{"compound": "otherwise Cl-covered Si(001)-2×1", "system": "reaction B2H6(g) → BH3* + BH3(g) (dissociative adsorption) at the two atoms of one dimer (bare Si and bare Si), 2.36 nm² cell", "method": "r²SCAN+rVV10", "change in zero-point energy on adsorption, before reaction [eV]": 0.03, "ΔZPE of reaction (separated reactants → separated products) [eV]": -0.18}
{"compound": "hydroxylated α-cristobalite SiO₂(101) with 4.9 single silanols per nm²", "system": "reaction O-Sn(NMe2)3* + OH → O-Sn(NMe2)2(OH)* + NMe2 (ligand's substitution by a radical; following O-H* + Sn(NMe2)4 → O-Sn(NMe2)3* + HNMe2; the grafted Sn is bonded to one O of the surface), 1.63 nm² cell", "method": "r²SCAN+rVV10", "remark": "an electron probably moves on adsorption; the surface has already gained unpaired spins", "change in zero-point energy on adsorption, before reaction [eV]": 0.10}